formula; symmetry; case; method; electronic density of states near the Fermi level (within about 0.2 eV) [states/eV per atom]
Pb₂ZnCdAs₄; I4̄; on the lattice of MgZnPb2As4; PBEsol+D3(BJ); 0.076